First-principles data

With r2SCAN meta-GGA, we obtain for MgGa5O8 in F-43m a ΔH_f of -2.08 eV/atom.

With r2SCAN meta-GGA, we obtain for Cs2PbTe2 in P2_1/c, no. 14 a magnetic moment per atom of 0.00 Bohr magnetons per atom.

With r2SCAN meta-GGA, we obtain for ScNi(211) surface in Pm-3m, no. 221 (no spin) a specific surface energy of 1.61 J/m².

Calculations on Li7W5O16 in P-1, no. 2 with r2SCAN+U yield a site magnetic moment (max.) of 0.87 μB, a magnetization of 0.11 T and an energy gain of the FM state over the most stable alternative spin configuration of -10 meV per magnetic atom.